First-principles data

Within ωB97M(2)//PBE0-D3(BJ), the gas-phase reaction WEt6 + NH3 → WEt5(NH2) + C2H6 (remark: not checked against measurements) is found to have an enthalpy change of the reaction at 298 K of -114.3 kJ/mol. Within ωB97M-V//PBE0-D3(BJ), the gas-phase reaction ScBr3 + H2O → ScBr2(OH) + HBr (remark: not checked against measurements) is found to have an enthalpy change of the reaction at 298 K of 20.5 kJ/mol, a Gibbs free energy change of the reaction at 298 K and 1 bar of 16 kJ/mol, a Gibbs free energy change of the reaction at 500 K and 1 bar of 12 kJ/mol and a Gibbs free energy change of the reaction at 700 K and 1 bar of 7 kJ/mol.